DFT results

At the PBE+D3(BJ) level, InGaS2 [R3m] (+2% biaxial strain in the (0001) plane, other dimensions held) shows a CBM effective mass of 0.15 m_e.
At the r2SCAN+rVV10 level, ScAlBN₃ [Cmcm] (in the GaAlBN₃ lattice) shows a CBM effective mass of 0.63 m_e.
At the LAK level, ScInGaN3 [Cm] shows a CBM effective mass of 0.23 m_e.
At the DFT-PBEsol level, Hf₃Sn₃N₈ [R-3m] (-2% (11-20) biaxial strain) (remark: doubtful: the gap is so narrow that the bands may be inverted) shows a CBM effective mass of 0.14 m_e.
At the GLLB-SC level, AlB₃N₄ [Imm2] (under 3 GPa pressure) shows a CBM effective mass of 0.70 m_e.
According to DFT-PBEsol, W₃MoO₁₂ [I4mm] (-1.5% (100) biaxial strain) (remark: doubtful) has a CBM effective mass of 0.23 m_e.
According to DFT-r2SCAN, ZrSi₃O₈ [Fmm2] ((100)-plane biaxial strain: +3%, cell clamped out of plane) has a CBM effective mass of 0.85 m_e.
According to PBE+D3, Na2Li2OS [R3m] has a CBM effective mass of 0.38 m_e.